DFT results

| compound | symmetry | case | method | result | experiment |
|---|---|---|---|---|---|
| Hf1 P2 Sr1 | R-3m, #166 | - | r2SCAN | calculated density 6.00 g/cm^3; energy relative to competing phases -62 meV atom⁻¹; density of states at the Fermi energy 0.09 per eV per atom | - |
| Al2 Ge1 I2 | I-4m2, #119 | - | r²SCAN+rVV10 | calculated density 4.00 g/cm^3; energy relative to competing phases 13 meV atom⁻¹; E_coh 3.27 eV per atom | - |
| Be1 Rh2 | I4/mmm, #139 | - | r2SCAN | calculated density 10.19 g/cm^3; energy relative to competing phases 49 meV atom⁻¹; density of states at the Fermi energy 1.03 per eV per atom | - |
| B6 Fe1 La1 V1 | Imm2, #44 | - | r2SCAN | calculated density 5.90 g/cm^3; E_coh 6.15 eV per atom; density of states at the Fermi energy 0.29 per eV per atom | - |
| B2 O6 Ra1 Sn1 | R-3, #148 | - | r²SCAN+rVV10 | calculated density 5.82 g/cm^3; energy relative to competing phases -21 meV atom⁻¹; E_coh 6.11 eV per atom | - |
| CsZnAs | C2/m | - | r²SCAN+rVV10 | calculated density 4.73 g/cm^3; energy relative to competing phases 21 meV atom⁻¹; E_coh 2.40 eV per atom | - |
| Rb1 S8 Zr4 | I4/m, #87 | - | r²SCAN+rVV10 | calculated density 3.75 g/cm^3; energy relative to competing phases 25 meV atom⁻¹; E_coh 5.60 eV per atom; density of states at the Fermi energy 0.32 per eV per atom | - |
| Mo5 P2 Si1 | Fmmm, #69 | non-spin-polarized | r2SCAN | calculated density 8.48 g/cm^3; E_coh 5.31 eV per atom; density of states at the Fermi energy 0.894 per eV per atom | - |
| La1 Si1 | Cmcm, #63 | - | r2SCAN | calculated density 5.35 g/cm^3; E_coh 5.11 eV per atom; density of states at the Fermi energy 0.462 per eV per atom | La1 Si1 (orthorhombic, Pnma): density 5.386 g/cm³ (X-ray density) |
| Rb2BaTa2O7 | I4/mmm | - | r2SCAN | calculated density 7.03 g/cm^3; energy relative to competing phases -43 meV atom⁻¹; E_coh 6.25 eV per atom | - |
| Al1 F6 Na1 Tl2 | Fm-3m, #225 | - | r²SCAN+rVV10 | calculated density 6.78 g/cm^3; energy relative to competing phases -36 meV atom⁻¹; E_coh 4.51 eV per atom | - |
| Al2 Pt3 Sr1 | P6/mmm, #191 | - | r2SCAN | calculated density 11.03 g/cm^3; energy relative to competing phases -37 meV atom⁻¹; E_coh 5.44 eV per atom; density of states at the Fermi energy 0.22 per eV per atom | - |
| Mn(OH)Br | P63mc | - | r²SCAN+rVV10 | calculated density 4.37 g/cm^3; energy relative to competing phases -4 meV atom⁻¹; E_coh 3.89 eV per atom | - |
| Ir2 Mg1 Sn2 Ti2 | I-42d, #122 | - | r2SCAN | calculated density 9.95 g/cm^3; energy relative to competing phases -31 meV atom⁻¹; E_coh 5.24 eV per atom | - |
| Cl1 O4 V1 | P21, #4 | - | r²SCAN+rVV10 | calculated density 3.12 g/cm^3; energy relative to competing phases 173 meV atom⁻¹; E_coh 4.28 eV per atom | - |
| Be1 Cl1 I1 | I212121, #24 | - | r²SCAN+rVV10 | calculated density 3.52 g/cm^3; energy relative to competing phases 35 meV atom⁻¹; E_coh 3.36 eV per atom | - |